Computed values

Within MS2, neutral Si on the Ge site (Si$_{\mathrm{Ge}}$) in ordered Ge$_{1.5}$Si$_{1.5}$N$_4$ (space group P$\bar{6}$, no. 174) (pure-element reservoirs, 28-atom supercell) (remark: doubtful: it includes the strain energy of another functional's geometry) is found to have a ΔE$_f$ of -2.7 eV. A neutral vacant N site (Va$_{\mathrm{N}}$) (site 2 of 2) in Hf$_5$CN$_4$ (space group Immm, no. 71) (pure-element reservoirs, 30-atom supercell) was studied in PET-MAD-S 1.6 (machine-learned potential), where its ΔE$_f$ equals 3.5 eV. Within PET-OMat-S (machine-learned potential), a neutral vacant Si site (Va$_{\mathrm{Si}}$) in β-Si$_3$N$_4$ (space group P6$_3$/m, no. 176) (Si-rich environment, 28 atoms per supercell) is found to have a ΔE$_f$ of 11.2 eV. Within optB88-vdW, a neutral vacant Ir site (Va$_{\mathrm{Ir}}$) in WRuIr$_2$O$_8$ (space group Cmmm, no. 65) (pure-element reservoirs, 24-atom supercell) (remark: doubtful: it includes the strain energy of another functional's geometry) is found to have a ΔE$_f$ of 1.1 eV. A neutral vacant Au site (Va$_{\mathrm{Au}}$) (next to 12 Au) in AgAu$_7$ (space group Fm$\bar{3}$m, no. 225) (Ag-rich environment, 32 atoms per supercell) was studied in PET-OMAD-S (machine-learned potential), where its ΔE$_f$ equals 0.6 eV. Within GGA-PBEsol, a neutral S vacancy in Pd4S (space group P-421c) (40-atom cell, Pd-rich) is found to have a ΔE$_f$ of 1.5 eV. Within PBE+D3(BJ), a neutral vacant Mo site (Va$_{\mathrm{Mo}}$) in MoTaS$_2$Se$_2$ (space group P3m1, no. 156) (pure-element reservoirs, 24-atom supercell) is found to have a ΔE$_f$ of 5.5 eV. Within GGA-PBE, a neutral S-on-Te antisite in Li3NbS2Te2 (space group Cmm2) (32-atom cell, from the pure elements) (remark: doubtful: it includes the strain energy of another functional's geometry) is found to have a ΔE$_f$ of -1.2 eV. A neutral vacant Si site (Va$_{\mathrm{Si}}$) (next to 2 Pt, 4 Si and 4 Zr) in ZrPtSi$_2$ (space group Pmc2$_1$, no. 26) (pure-element reservoirs, 32-atom supercell) was studied in GGA-PBEsol, where its ΔE$_f$ equals 2.3 eV. A neutral vacant Cd site (Va$_{\mathrm{Cd}}$) (next to 3 S and 1 Te) in ordered CdS$_{0.5}$Te$_{0.5}$ (space group P3m1, no. 156) (pure-element reservoirs, 36-atom supercell) was studied in PBE+D4 (remark: doubtful: it includes the strain energy of another functional's geometry), where its ΔE$_f$ equals 2.1 eV. Within r²SCAN, a neutral O interstitial in HgZnS2 (space group R3m) (28-atom cell, from the pure elements) is found to have a ΔE$_f$ of -0.3 eV. Within optB86b-vdW, a neutral vacant O site (Va$_{\mathrm{O}}$) (site 1 of 3) in ordered Ge$_{0.25}$Si$_{0.75}$O$_2$ (space group Cmmm, no. 65) (pure-element reservoirs, 24-atom supercell) (remark: doubtful: it includes the strain energy of another functional's geometry) is found to have a ΔE$_f$ of 5.5 eV. A neutral vacant Ge site (Va$_{\mathrm{Ge}}$) (site 7 of 11) in Ge$_{11}$Si$_4$C (space group Pm, no. 6) (pure-element reservoirs, 32-atom supercell) was studied in GGA-PBE, where its ΔE$_f$ equals 2.1 eV. Neutral Ca on the Hg site (Ca$_{\mathrm{Hg}}$) in CaHg (space group Cmmm, no. 65) (32-atom supercell at +1% equibiaxial strain parallel to (110), Hg-rich growth conditions) was studied in MACE-MPA-0 (machine-learned potential), where its ΔE$_f$ equals 2.5 eV. A neutral vacant Re site (Va$_{\mathrm{Re}}$) in ReAg$_2$Cl$_6$ (space group R$\bar{3}$, no. 148) (pure-element reservoirs, 36-atom supercell) was studied in PET-OMat-S (machine-learned potential) (remark: not the ground state; doubtful: it includes the strain energy of another functional's geometry), where its ΔE$_f$ equals 2.0 eV. The neutral H interstitial (H$_{\mathrm{i}}$) in TiGeSi (space group Fdd2, no. 43) (pure-element reservoirs, 36-atom supercell) was studied in vdW-DF-C09 (remark: doubtful: it includes the strain energy of another functional's geometry), where its ΔE$_f$ equals 0.3 eV. A neutral vacant Ta site (Va$_{\mathrm{Ta}}$) in TaC (space group P6$_3$/mmc, no. 194) (C-rich environment, 32 atoms per supercell) was studied in PET-OMat-S (machine-learned potential), where its ΔE$_f$ equals 2.9 eV. Within PBE+D3(BJ), a neutral vacant Mg site (Va$_{\mathrm{Mg}}$) in rutile MgF$_2$ (F-rich environment, 24 atoms per supercell) is found to have a ΔE$_f$ of 1.8 eV. A neutral vacant Cu site (Va$_{\mathrm{Cu}}$) (site 2 of 3) in eta2-AlCu (space group C2/m, no. 12) (Cu-rich environment, 30 atoms per supercell) was studied in SevenNet-0 (machine-learned potential), where its ΔE$_f$ equals 0.7 eV. Within LDA, a neutral vacant Zn site (Va$_{\mathrm{Zn}}$) in a sheet of ZnIn$_2$S$_4$ (pure-element reservoirs, 28-atom supercell) is found to have a ΔE$_f$ of 4.2 eV. The neutral Al self-interstitial (Al$_{\mathrm{i}}$) in NiAs-type AlAs (As-rich environment, 72 atoms per supercell) was studied in GGA-PBE (remark: doubtful: it includes the strain energy of another functional's geometry), where its ΔE$_f$ equals 1.7 eV. Within LAK, neutral Y on the In site (Y$_{\mathrm{In}}$) in Y$_3$InP$_4$ (space group Pm$\bar{3}$m, no. 221) (pure-element reservoirs, 32-atom supercell) (remark: doubtful: it includes the strain energy of another functional's geometry) is found to have a ΔE$_f$ of -3.7 eV. Within SCC-DFTB (tight binding), a neutral lattice vacancy (Va$_{\mathrm{Si}}$) (site 3 of 4) in Si (space group C2/m, no. 12) (pure-element reservoirs, 48-atom supercell) (remark: doubtful) is found to have a ΔE$_f$ of 3.7 eV. Within rev-vdW-DF2, a neutral vacant Te site (Va$_{\mathrm{Te}}$) (next to 3 Sc) in Sc$_2$Ge$_2$Te$_5$ (space group P$\bar{3}$m1, no. 164) (pure-element reservoirs, 36-atom supercell) is found to have a ΔE$_f$ of 3.4 eV.